The 60 In atoms in amorphous InZnO_x (In/Zn = 5/1) (defect-free, quenched sample 5) was studied in LAK on r2SCAN geometries (remark: such values missed their lab check, which had only other elements; a learned potential made the glass), where its site-averaged absolute value of C_Q for ¹¹⁵In (all In sites) equals 201 MHz, its mean absolute ¹¹⁵In quadrupolar coupling constant C_Q over the 26 sites coordinated by 5 O atoms equals 212 MHz and its mean absolute ¹¹⁵In quadrupolar coupling constant C_Q over the 32 sites coordinated by 6 O atoms equals 186 MHz.
Within r2SCAN with semicore states, the 24 In atoms in amorphous In-Ga-Zn-O (In:Ga:Zn = 2:1:3) (defect-free, quenched sample 7) (remark: such values missed their lab check, which had only other elements; a learned potential made the glass) is found to have a site-averaged absolute value of C_Q for ¹¹⁵In (all In sites) of 225 MHz, a mean absolute ¹¹⁵In quadrupolar coupling constant C_Q over the 13 sites coordinated by 5 O atoms of 246 MHz and a mean absolute ¹¹⁵In quadrupolar coupling constant C_Q over the 11 sites coordinated by 6 O atoms of 200 MHz.
The 54 In atoms in amorphous InGaO_x (In/Ga = 3/1) (defect-free, quenched sample 6) was studied in r2SCAN with semicore states (remark: such values missed their lab check, which had only other elements; a learned potential made the glass), where its site-averaged absolute value of C_Q for ¹¹⁵In (all In sites) equals 220 MHz, its mean absolute ¹¹⁵In quadrupolar coupling constant C_Q over the 25 sites coordinated by 5 O atoms equals 258 MHz and its mean absolute ¹¹⁵In quadrupolar coupling constant C_Q over the 27 sites coordinated by 6 O atoms equals 180 MHz.
Within HSE06 on r2SCAN geometries, amorphous In-Ga-Zn-O (In:Ga:Zn = 5:1:3) (defect-free) (remark: such values missed their lab check, which had only other elements; a learned potential made the glass) is found to have an ensemble average of the mean ¹¹⁵In C_Q magnitude over 6 quenched structures of 208 MHz, a mean absolute ¹¹⁵In quadrupolar coupling constant C_Q (minimum of 6 quenched samples) of 187 MHz, a ¹¹⁵In ⟨abs(C_Q)⟩ (max over 6 quenched cells) of 218 MHz and a 1σ sample-to-sample spread in the mean absolute ¹¹⁵In quadrupolar coupling constant C_Q across 6 quenched samples of 11 MHz.